Simulation summary

Within MS-B86bl, TiZrWN3 (P-6) is found to have a ΔHf of -0.96 eV atom⁻¹.

Within PBEsol, Sc5SbP4 (#71) is found to have a ΔHf of -1.40 eV atom⁻¹.

ZnAsSe (P-3m1) was studied in LDA (remark: doubtful: it includes the strain energy of another functional's geometry), where its ΔHf equals -0.23 eV atom⁻¹.

NbNiAg (#194) was studied in PBEsol, where its ΔHf equals 0.07 eV atom⁻¹.

Within r²SCAN, ZnCd2Al3Bi3Se3 (Cm) (remark: doubtful: two programs disagree under PBEsol) is found to have a ΔHf of -0.40 eV atom⁻¹.

Tl4H4TeSe3 (#1) was studied in r²SCAN+D3(BJ), where its ΔHf equals -0.12 eV atom⁻¹.

Within PBEsol, MnPd5 (Cmmm) is found to have a ΔHf of -0.13 eV atom⁻¹.

Na6S2Se (I4/mmm) was studied in HSE06, where its ΔHf equals -1.17 eV atom⁻¹.

Within PBEsol, Mg2CdZn2O5 (#160) is found to have a ΔHf of -1.82 eV atom⁻¹.

Within LDA, In4SnO8 (#12) (remark: doubtful: it includes the strain energy of another functional's geometry) is found to have a ΔHf of -1.88 eV atom⁻¹.

Au2ZnSiTe4 (I-42m) was studied in LAK (remark: doubtful: it includes the strain energy of another functional's geometry), where its ΔHf equals -0.16 eV atom⁻¹.

Within BEEF-vdW, V6CoPd (Pm-3) is found to have a ΔHf of -0.11 eV atom⁻¹.

Rh4As4SeS3 (#146) was studied in HSE06, where its ΔHf equals -0.84 eV atom⁻¹.

Within PET-MAD-S 1.6 (machine-learned potential), Sr3AsFBr2 (#123) is found to have a ΔHf of -2.38 eV atom⁻¹.

Within revTPSS, K2HSI (P21/m) (remark: doubtful: it includes the strain energy of another functional's geometry) is found to have a ΔHf of -1.11 eV atom⁻¹.

Within RPA@r²SCAN, ScTaB4 (#71) is found to have a ΔHf of -0.93 eV atom⁻¹.